First-principles data

tin dioxide in P-3m1, two-dimensional structure, 1 monolayer | r²SCAN | electron effective mass 0.35 mₑ
Mg2Ga2Al3 in C2/m | r²SCAN | DOS within ~0.2 eV of EF 0.264 states/eV per atom
RbLiO(110) in Pnma, 9.2 Å thin film | N12-SX | calculated band gap 1.7 eV
MnRu7Si4 in Cc, long dopant–dopant distance | GGA-PBEsol | DOS within ~0.4 eV of EF 0.778 states/eV per atom | spin polarization near the Fermi level -1.91 % | total magnetic moment per cell 4.977 μ_B | highest spin moment of any atom 2.431 μ_B | pair interaction energy E_int (negative values indicate attraction) -0.021 eV